Calculated properties

According to r2SCAN, Pd3Ga2Al8 in Cmmm has an interband ε2 (3 eV) of 18 and an interband ε2 (5 eV) of 5.8.
According to r2SCAN, TiNbGe in P4/nmm, #129 has an interband ε2 (3 eV) of 19 and an interband ε2 (5 eV) of 7.9.
According to r2SCAN, URh2Ge2 in I4/mmm, #139 has an interband ε2 (3 eV) of 11 and an interband ε2 (5 eV) of 8.8.
At the r2SCAN level, HfCuSi in P4/nmm shows an interband ε2 (0.5 eV) of 16, an interband ε2 (0.75 eV) of 23, an interband ε2 (1 eV) of 15, an interband ε2 (1.25 eV) of 15, an interband ε2 (1.5 eV) of 14 and an interband ε2 (2 eV) of 15.
According to r2SCAN, Sc2MoAl3 in R-3m, #166 has an interband ε2 (3 eV) of 13 and an interband ε2 (5 eV) of 7.6.
According to r2SCAN, Ni2IrZnB in P4/mmm, #123 has an interband ε2 (3 eV) of 9.7 and an interband ε2 (5 eV) of 8.5.
At the r2SCAN level, Zr2V3Fe in R-3m, #166 shows an interband ε2 (0.5 eV) of 64, an interband ε2 (0.75 eV) of 53, an interband ε2 (1 eV) of 45, an interband ε2 (1.25 eV) of 45, an interband ε2 (1.5 eV) of 43 and an interband ε2 (2 eV) of 30.
According to r2SCAN, Ba5LaO6 in C2/m has an interband ε2 (3 eV) of 0.18 and an interband ε2 (5 eV) of 1.5.